HfTiSi4 (Amm2), (010) surface, 5.4 Å film
functional: vdW-DF-C09
density of electronic states g(E) within roughly 0.2 eV on either side of the Fermi level: 0.813 states/eV per atom

TiMoCoAl5 (P4/mmm), V substituting for Mo, 1 in 4
functional: DFT-PBEsol
remark: doubtful: it includes the strain energy of another functional's geometry
substitution energy: 0.18 eV

MoSTe3W (P3m1, no. 156), P replacing S (PS), 1 in 4
functional: PET-OMat-S (machine-learned potential)
remark: doubtful: it includes the strain energy of another functional's geometry
substitution energy: 1.12 eV

GeSn2SiO8 (P3)
functional: PBE+D3
CBM effective mass: 0.51 m_e

HfTaTe4 (P2/m)
functional: rev-vdW-DF2
density of electronic states g(E) within roughly 0.4 eV on either side of the Fermi level: 0.507 states/eV per atom

1T-hafnium diselenide (P-3m1, no. 164), two-dimensional (2D) nanosheet, 3 layers
functional: WC
theoretical energy band gap: 0.37 eV
lab value: bulk HfSe2 (P-3m1): band gap 1.13 eV

trigonal Se (P3221)
functional: PBE+D3
theoretical widest band gap in the vicinity of the Fermi level: 0.452 eV
theoretical gap between the highest occupied and lowest unoccupied levels: 0.452 eV
lab value: band gap 1.8 eV (grey (trigonal))

TiSiO4 (titanium orthosilicate) (Imm2, no. 44), (110) surface, 14.6 Å film
functional: DFT-PBEsol
theoretical energy band gap: 0.82 eV

Fe (iron) (Fm-3m, no. 225), (001) surface, 15.4 Å film
functional: DFT-PBEsol
remark: doubtful
work function Φ: 5.06 eV
lab value: Fe (bcc, Im-3m): work function 4.68 eV (single crystal, (001) face)

CdKSb (P4/nmm, no. 129), neutral missing Cd atom (VCd), 24-atom cell
functional: DFT (LDA)
remark: doubtful: the moment doesn't fit the electron count, so bands are partly filled on this k-mesh
theoretical gap between the highest occupied and lowest unoccupied levels: 0.000 eV

IrPdGe (P4/nmm), (100) surface, 5.8 Å film
functional: DFT-PBEsol
remark: doubtful: it includes the strain energy of another functional's geometry
surface energy σ: 1.67 J m⁻²

Pb2STe (P3m1, no. 156), (11-20) surface, 4.3 Å film
functional: DFT-PBEsol
surface energy σ: 0.24 J m⁻²

rocksalt scandium mononitride (Fm-3m, no. 225)
functional: LDA (VWN)
density of electronic states g(E) within roughly 0.2 eV on either side of the Fermi level: 0.029 states/eV per atom

InCl (indium(I) chloride) (Cmcm, no. 63), (001) surface, 20.3 Å film
functional: DFT-PBE
theoretical energy band gap: 1.69 eV

HfSnS4 (I-4), Ga substituting for Sn, 1 in 5
functional: DFT-PBE
theoretical widest band gap in the vicinity of the Fermi level: 1.527 eV
theoretical gap between the highest occupied and lowest unoccupied levels: 0.000 eV

As2BaCuNi (I-4m2, no. 119), (100) surface, 8.4 Å film
functional: DFT-PBE
work function Φ: 3.84 eV

CoCu2Ni (I-4m2, no. 119), (100) surface, 7.1 Å film
functional: DFT-PBEsol
work function Φ: 4.82 eV

beta-germanium(IV) nitride (P6_3/m, no. 176), (0001) surface, 6.2 Å film
functional: PBE0@PBE
theoretical energy band gap: 3.15 eV

HfO8Zr3 (Immm, no. 71)
functional: DFT-PBE
average volume per atom: 13.0 A^3/atom

Hf2O8SiSn (Pmm2, no. 25)
functional: DFT-PBE
remark: doubtful
hole eff. mass (directional harmonic avg.): 2.442 m_e

PdSeTe (P3m1, no. 156), (11-20) surface, 5.9 Å film
functional: DFT-PBE
surface energy σ: 0.53 J m⁻²

akimotoite (magnesium metasilicate) (R-3, no. 148)
functional: r2SCAN+rVV10
theoretical lowest direct band-gap energy E_dir: 6.614 eV
lab value: MgSiO3 (enstatite, Pbca): band gap 8.8 eV (300 K, normal-incidence specular reflectance)

ZnSiN2 (zinc silicon nitride) (R-3m, no. 166), neutral Si antisite on the Zn site (SiZn), 28-atom cell, from the pure elements
functional: PET-OMat-S (machine-learned potential)
formation enthalpy: 1.79 eV

eta2-AlCu (C2/m, no. 12), (100) surface, 10.9 Å film
functional: DFT-r2SCAN
work function Φ: 4.10 eV